DFT results

intermetallic HfTiCu (P4/mmm) by PET-MAD-S 1.6 (machine-learned potential) -> B0 114 GPa
intermetallic TiMo (Pmmn), (010)-oriented surface, 4.4 Å thin film by PET-OMat-S (machine-learned potential) -> surface energy per unit area 2.13 J/m^2
MgZn2S3 (I-4m2), As substituting for S (next to 4 Zn), 3.7% As by HSE06 hybrid DFT -> calculated max. energy gap near EF 1.931 eV, calculated E_gap (HOMO-LUMO) 0.648 eV, net spin magnetic moment per cell 1 Bohr magnetons, largest local magnetic moment (spin contribution) 0.308 Bohr magnetons
Ti5NbCo4 (P4/mmm), (110) surface, 6.3 Å film by optB88-vdW -> density of states within about 0.2 eV of the Fermi energy 0.957 states/eV per atom, spin polarization ratio near the Fermi energy 3.18 %, largest local magnetic moment (spin contribution) 0.328 Bohr magnetons
intermetallic Fe3CoNi, slab cut parallel to the (11-20) plane, thickness ~7 Å, Al replacing the outermost Fe atoms by r2SCAN meta-GGA -> work function 4.23 eV
intermetallic Ni4Au2Cu2Ag (Cm) by EAM (force field) -> Voigt–Reuss–Hill shear modulus 28.70 GPa, Young's modulus (Voigt–Reuss–Hill average) 79.65 GPa, highest zone-center phonon frequency of the computed cell 225.0 cm-1, alloy formation enthalpy from the C2/m parent compounds Ni4Au2Ag3 and Ni4Au2Cu3 9.001 meV per atom, Poisson's ratio (Hill) 0.387, speed of sound (longitudinal, polycrystalline) 3.617 km s⁻¹
cobalt silver palladium antimonide Co3AgPd2Sb6 (R-3) by HSE06 hybrid DFT -> average volume per atom 18.7 Å^3/atom
C11b AlCr2, Hf replacing Cr, 1 in every 18 substituted by GGA-PBEsol -> substitution energy 1.30 eV
intermetallic CaZnGa3 (I4mm), (100)-oriented surface, 6.2 Å thin film by HSEsol -> work function 4.05 eV
In6NPSb4 (Pmm2), neutral In vacancy defect (next to 2 P and 2 Sb), 24-atom supercell by r2SCAN meta-GGA -> density of states within about 0.4 eV of the Fermi energy 0.390 states/eV per atom
FePdOTe (P4/nmm), (101)-oriented surface, 10.5 Å thin film by HSE06 hybrid DFT (remark: doubtful: the cells may differ in a second way, such as a distortion that only some of them made, so their differences needn't come from the stated change) -> work function 4.99 eV
lanthanum nickel oxide LaNiO3 (Imma), neutral O vacancy defect (5-fold site), 40 atoms per supercell, pure elements as reference by HSE06 hybrid DFT (remark: doubtful: it includes the strain energy of another functional's geometry) -> energy of formation 1.08 eV